{"compound": "tetragonal Nb2CoPt9", "space_group": "P4/mmm", "method": "r²SCAN", "nearest neighbours (Nb–Pt) [Å]": 2.71, "nearest neighbours (Co–Pt) [Å]": 2.78, "nearest neighbours (Pt–Pt) [Å]": 2.78}
{"compound": "triclinic C26H32N4NiO4P2S4", "space_group": "P-1", "method": "r²SCAN+rVV10", "nearest neighbours (N–H) [Å]": 1.01, "nearest neighbours (H–C) [Å]": 1.08, "nearest neighbours (N–C) [Å]": 1.34, "nearest neighbours (C–O) [Å]": 1.36, "nearest neighbours (C–C) [Å]": 1.37, "nearest neighbours (P–O) [Å]": 1.61}